Calculated properties

Li2ZnGe in P63/mmc; r2SCAN; cell parameter a 4.256 Å; unit cell dimension c 8.252 Å
K in Cmcm, axes a < b < c; RPBE (remark: in the main functional it relaxed into a higher symmetry); cell parameter a 4.853 Å; b 8.404 Å; unit cell dimension c 15.839 Å
Y-doped polar orthorhombic ZrO2 (Pca2₁) with Y on 12.5% of cation sites and charge-compensating vacancies on 3.12% of O sites, relaxed lattice parameters and positions (zero stress), one Zr28Y4O62 SQS, no configurational averaging; HSE06 (remark: not checked against measurements; a more distorted form of the stress-free polar phase is lower); a-axis lattice constant 5.281 Å; lattice parameter b 5.098 Å; c-axis length 5.150 Å
Sc-doped wurtzite AlN with Sc on 25% of cation sites, (0001) film, εxx = εyy = -3%, single SQS cell (Al36Sc12N48); PBEsol (remark: not checked against measurements); a-axis lattice constant 3.130 Å; c-axis length 5.143 Å
polar orthorhombic (space group No. 29) Hf0.5Zr0.5O2 with Si on 3.12% of cation sites and uncompensated V_O on 3.12% of the O sublattice, relaxed lattice parameters and positions (zero stress), one Zr16Hf15SiO62 SQS, no configurational averaging; PBEsol (remark: not checked against measurements); a-axis lattice constant 5.241 Å; lattice parameter b 5.013 Å; c-axis length 5.059 Å
B-doped wurtzite Al0.67Sc0.33N with B on 16.7% of cation sites, relaxed lattice parameters and positions (zero stress), one Al24Sc16B8N48 SQS, no configurational averaging; PBEsol (remark: not checked against measurements); a-axis lattice constant 3.222 Å; c-axis length 4.819 Å
rs-AlN with 16.7 cation% Ga, relaxed lattice parameters and positions (zero stress), one Al40Ga8N48 SQS, no configurational averaging; PBEsol; a-axis lattice constant 4.077 Å
zinc-blende-type Al0.83Sc0.17N alloyed with Gd at a cation fraction of 12.5%, relaxed lattice parameters and positions (zero stress), one Al34Sc8Gd6N48 SQS, no configurational averaging; r²SCAN+rVV10 (remark: not checked against measurements); a-axis lattice constant 4.563 Å
wurtzite GaN with Zn on 25% of the cation sites and Zr on 25% of the cation sites, stress-free, one quasi-random Ga24Zn12Zr12N48 cell; r2SCAN (remark: not checked against measurements); a-axis lattice constant 3.325 Å; c-axis length 5.217 Å
LuRhSn in P-62m, #189; r2SCAN; cell parameter a 7.540 Å; unit cell dimension c 3.661 Å [expt.: a = 7.529, c = 3.646 Å (Fe2P type, X-ray diffraction)]
periodic stack of TiO2 and SnO2 (101) layers sharing one rutile lattice, period of 1 + 1 cation planes, relaxed to zero stress, Pc symmetry, axes referred to ideal rutile; r²SCAN+rVV10 (remark: not checked against measurements); a-axis lattice constant 4.652 Å; b 4.679 Å; cell length c 3.092 Å; Vf.u. 33.66 Å^3; largest deviation of α, β or γ from 90° 0.1 degrees
wurtzite-structure Zn0.67Mg0.33O with 4.17% cation-site occupancy by scandium and 2.08% charge-compensating metal-site vacancies, relaxed lattice parameters and positions (zero stress), one Zn29Mg16Sc2O48 SQS, no configurational averaging; PBEsol (remark: not checked against measurements); a-axis lattice constant 3.274 Å; c-axis length 5.099 Å
polar orthorhombic (Pca2_1) Hf0.5Zr0.5O2, La on 3.12% of cation sites, Al on 3.12% of cation sites, compensating O vacancies on 1.56% of O sites, relaxed lattice parameters and positions (zero stress), one Hf15Zr15LaAlO63 SQS, no configurational averaging; PBEsol (remark: not checked against measurements); a-axis lattice constant 5.241 Å; lattice parameter b 5.024 Å; c-axis length 5.075 Å
layered hexagonal (held flat) ZnO with Cd on 25% of the cation sites, stress-free, one quasi-random Zn36Cd12O48 cell; r²SCAN+rVV10 (remark: not checked against measurements); a-axis lattice constant 3.511 Å; c-axis length 4.552 Å
wurtzite AlN with Zn on 8.33% of the cation sites and Si on 8.33% of the cation sites, (0001) film at +2% biaxial strain, one quasi-random Al40Zn4Si4N48 cell; r²SCAN+rVV10 (remark: not checked against measurements); a-axis lattice constant 3.163 Å; c-axis length 4.929 Å
In-doped polar orthorhombic ZrO2 (Pca2₁) with In on 6.25% of cation sites and charge-compensating vacancies on 1.56% of O sites, relaxed lattice parameters and positions (zero stress), one Zr30In2O63 SQS, no configurational averaging; PBEsol (remark: not checked against measurements); a-axis lattice constant 5.257 Å; lattice parameter b 5.060 Å; c-axis length 5.089 Å